Computed values

r2SCAN meta-GGA run on ScMgAl2 (P4/mmm), interstitial F finished: E_bind (single F interstitial) = 2.87 eV, ΔV on adding one F atom = 12.0 Å³, change in the cell's net magnetic moment due to a single fluorine interstitial = 0.00 μ_B
r2SCAN meta-GGA run on Pt5Ag6 (C2/m) finished: average volume per atom = 16.2 Å³ per atom
r2SCAN meta-GGA run on TaV2C(201) slab (Cm) finished: surface energy per unit area = 2.20 J/m²
r2SCAN meta-GGA run on Gd2GeO5 (P21/c) finished: modulus of elasticity in shear = 48 GPa, modulus of elasticity = 126 GPa
r2SCAN meta-GGA run on TaMoBe4 (P-3m1) finished: magnetic moment = 0.00 μB/atom
r²SCAN+rVV10 run on BaInPb (P63/mmc) finished: calculated density = 7.26 g/cm3, formation energy with respect to competing phases = -14 meV per atom, cohesive energy of the solid = 3.33 eV/atom, density of states at the Fermi level = 0.10 per eV per atom
r2SCAN meta-GGA run on CaLu2O4 (Pnma) finished: magnetic moment = 0.00 μB/atom
r2SCAN meta-GGA run on ordered Hf0.5Zr0.5Tc (Fm-3m) finished: formation energy from the elements = -0.45 eV/atom
r²SCAN+rVV10 run on MgScAlO4 (R3m) finished: modulus of elasticity in shear = 81 GPa, modulus of elasticity = 211 GPa
r²SCAN+U run on perovskite GdMnO3 finished: calculated density = 7.41 g/cm3, formation energy with respect to competing phases = -40 meV per atom
r2SCAN meta-GGA run on AgTi8O12(SO4)7 (P1) finished: calculated density = 3.01 g/cm3, formation energy with respect to competing phases = 113 meV per atom, cohesive energy of the solid = 5.14 eV/atom
r2SCAN meta-GGA run on Cu15Au4Ge (P4/mmm) finished: modulus of elasticity in shear = 47 GPa, modulus of elasticity = 129 GPa
r²SCAN+rVV10 run on c-BN finished: magnetic moment = 0.00 μB/atom
r2SCAN meta-GGA run on Hf3GeN2 (P63/mmc) finished: average volume per atom = 13.9 Å³ per atom
r2SCAN meta-GGA run on FeB2 (Pmmn) finished: formation energy from the elements = -0.11 eV/atom
r2SCAN meta-GGA run on Tb5Ge3C (P63/mcm) finished: average volume per atom = 22.8 Å³ per atom
r2SCAN meta-GGA run on Y4Zn3In(01-18) slab (R-3m) finished: WF = 3.64 eV
RPBE run on Ta2Nb5W5 (C2/m), (001) surface finished: RPBE ΔE_ads(*H) = -0.90 eV
r2SCAN meta-GGA run on YAlGeO5 (Pbam) finished: formation energy with respect to competing phases = 16 meV per atom, cohesive energy of the solid = 6.22 eV/atom
r2SCAN meta-GGA run on LiTl2CuSe4(102) slab (I-4) finished: surface energy per unit area = 0.38 J/m²
r2SCAN meta-GGA run on CuSbF6 (R-3) finished: average volume per atom = 14.9 Å³ per atom
r2SCAN meta-GGA run on Mg4O(AsO4)2 (P21/c) finished: formation energy from the elements = -2.31 eV/atom
r2SCAN meta-GGA run on Hf2Ga(321) slab (I4/mcm) finished: surface energy per unit area = 2.13 J/m²
G₀W₀@r²SCAN run on ecandrewsite (ZnTiO3) finished: calculated QP gap at the G0W0 level = 5.04 eV; vs measured: band gap = 3.1 eV